Computed values

Task: estimate the r²SCAN result for H4NF (space group P-43m) (+3% shear strain between [110] and [001]).
Answer: ΔE vs. the undeformed cell 0.353 meV per atom and shearing stress (τ) 0.653 GPa

Task: estimate the r²SCAN result for LaPtSbO6 (space group P312) (-1.6% biaxial strain in the (0001) plane).
Answer: ΔE vs. the undeformed cell 5.854 meV per atom and ⟨σ∥⟩ (tension positive) -4.223 GPa

Task: estimate the WC result for MgCd3S3Se (space group P3m1) (-2.4% biaxial strain in the (0001) plane).
Answer: ΔE vs. the undeformed cell 7.999 meV per atom and ⟨σ∥⟩ (tension positive) -2.137 GPa

Task: estimate the PET-OMAD-S (machine-learned potential) result for AuInTe2 (space group P1) (-0.8% biaxial strain in the (001) plane).
Answer: ΔE vs. the undeformed cell 0.724 meV per atom and ⟨σ∥⟩ (tension positive) -0.485 GPa